r²SCAN-D4/SMD//B3LYP-D4 gives Ga-Sb bond oxidation in an aqueous medium with Br₂ as the oxidizing agent (GaSb represented by a GaCl₂(H₂O)-SbH₂ cluster) (microsolvated by 3 additional H2O, c(etchant) = 1 mol/L, oxidation in multiple steps) (remark: this method missed its lab check; rough, as its top isn't a saddle; B3LYP-D4 and ωB97M-V disagree, so the saddle may be misplaced; the metal has fewer neighbors than in many solids, so may react far more easily than its film; the metal may hold too few waters; ωB97M-V's barriers on metals are below measured ones) a largest free energy barrier at 25 °C measured from the reactants or any preceding minimum of 31.0 kJ/mol and a per-bond log10 TST rate (rate in s⁻¹) for 1 M etchant at T = 25 °C of 7.4.

DFT-r2SCAN predicts that Si dangling bond back-bonded to two N and one O near the Si₄O₅N₂/Si(001) interface (4.1 Å into the amorphous Si4O5N2 from interface 1, total charge 0, reaction: Si-Cl + H2O → Si-OH + HCl) (remark: one path at one site in one model; an end point may not be fully relaxed; the path dips below its start; not checked against measurements) has a forward barrier height of 0.72 eV and a reaction energy, ΔE of -0.07 eV.

DFT-r2SCAN gives fcc aluminum (111) surface beneath a thin melt-quenched layer of TaN (43×10¹⁴ atoms/cm² in the layer, 2-sample average, 111 Å² lateral cell) (remark: a learned potential made the layer) a d_Al-N (mean, added atom–substrate bonds) of 1.93 Å and a d_Al-Ta (mean, added atom–substrate bonds) of 2.92 Å.

LAK on r²SCAN geometries predicts that an O atom (bonded to 2 In and 2 Zn; 3.59 Å from the defect) at an O vacancy holding one H (charge +1; as H on metal; the missing O was bonded to 1 In, 1 Ga and 1 Zn; nearest metals Ga at 1.8 Å, In at 2.1 Å, Zn at 2.4 Å, In at 3.2 Å and Zn at 3.3 Å) in amorphous oxide with a metal composition of In:Ga:Zn = 4:2:3 (remark: such values missed their lab check; a learned potential made the glass) has a nuclear quadrupole coupling constant C_Q of ¹⁷O of 2.29 MHz.